Computed values

1. Sc2MoGa5(100) slab (I4mm, no. 107), 15.3 Å film: SG4 work function 4.29 eV
2. Co2Ga2Sn(0001) slab (P-3m1, no. 164), 4.9 Å film: r2SCAN+rVV10 work function 4.98 eV
3. CdSn4Te5(100) slab (I4/m, no. 87), 19.7 Å film: MS1 work function 4.22 eV
4. Mn(0001) slab (P6_3/mmc, no. 194), 9.9 Å film: DFT-HSE06 work function 5.35 eV [lab value: Mn (I-43m): work function = 3.8 eV (photoelectric)]
5. BaFeTeO6(11-20) slab (P312, no. 149), 7.6 Å film: r2SCAN+rVV10 work function 6.69 eV
6. Ni7Zn3(110) slab (C2/m, no. 12), 10.3 Å film: HSE12s (remark: doubtful) work function 3.96 eV
7. Hf2TaSSe5, neutral Hf vacancy (next to 2 S and 4 Se) in a sheet, 27-atom cell: HISS (remark: doubtful) work function 6.45 eV
8. Sr2Cu (I4/mmm), (100) surface, 9.5 Å film: DFT-HSE06 work function 2.94 eV
9. Sc5BiSe4(010) slab (Immm, no. 71), 8.3 Å film: DFT-HSE06 work function 2.97 eV
10. V2Pt3Se5Te5 (Cm, no. 8), sheet, 2 layers: rVV10 (remark: doubtful) work function 4.86 eV
11. MgZn2O3, (10-10) film, about 10 Å thick ({211} on the underlying cubic axes), with Cu for the outermost Zn: DFT-PBEsol work function 5.80 eV
12. Cu5In (P-62m), (10-10) surface, 7.9 Å film: DFT-r2SCAN work function 4.52 eV
13. Sc2Ni6Si (C2/m), (100) surface, 8.3 Å film: DFT-r2SCAN work function 4.00 eV
14. BaGa4(100) slab (I4/mmm, no. 139), 6.8 Å film: DFT-PBEsol work function 3.73 eV
15. TaCrGe, (10-10) film, about 12 Å thick (on the ordered crystal's own axes): DFT-HSE06 (remark: doubtful) work function 4.26 eV
16. Zr2TiAl(110) slab (Fm-3m, no. 225), 9.5 Å film: DFT-HSE06 (remark: doubtful) work function 3.91 eV
17. Co4Cu3 (R-3m), (11-20) surface, 3.7 Å film: DFT-PBEsol work function 4.46 eV
18. Co2Pd2Ni5(100) slab (C2/m, no. 12), 15.4 Å film: DFT-HSE06 work function 4.13 eV
19. ZrV2(10-10) slab (P6_3/mmc, no. 194), 13.4 Å film: BEEF-vdW work function 3.75 eV
20. Mg5In(100) slab (Amm2, no. 38), 6.5 Å film: TM work function 3.38 eV
21. Ta2NbWRu2(100) slab (Cmmm, no. 65), 8.9 Å film: WC work function 4.30 eV
22. pyrite-type GeN2 (Pa-3), (110) surface, 6.6 Å film: WC work function 4.94 eV
23. Co5NiGa6, (010) film, about 12 Å thick ({110} on the underlying cubic axes), with Ru for the outermost Co: DFT-HSE06 work function 4.73 eV
24. LiNbO3-type LiReO3(11-20) slab, 5.1 Å film: DFT-HSE06 work function 4.16 eV